DFT results

With DFT-r2SCAN, we obtain for MoC2 [P6_3/mmc] (lattice fixed to that of MoB2) a mean distance to the nearest neighbour of 1.939 Å and a mean distance from the C site to its 3 nearest neighbours of 1.858 Å. With DFT-PBEsol, we obtain for FePtNi2 [Pmm2] a lattice constant a of 2.634 Å, a lattice constant b of 4.150 Å, a lattice constant c of 4.401 Å, a density of 12.71 g/cm³ and a mean distance to the nearest neighbour of 2.522 Å.